Calculated properties

Task: estimate the r2SCAN on HSE06 geometries result for Hf(Al)–Ge(Al) in wurtzite AlN (P6₃mc) (charge +1, spin 1/2, about C1 symmetry, nucleus: N with 3 Al at 1.89 to 1.91 Å and 1 Ge at 1.92 Å, 1.92 Å from the atom with the most spin) (remark: this charge is never the stable one; in a test radical the isotropic part was over 25% off the all-electron value).
Answer: isotropic ¹⁴N hyperfine coupling a 40.9 MHz and axial ¹⁴N hyperfine coupling b (A∥ = a + 2b) 3.65 MHz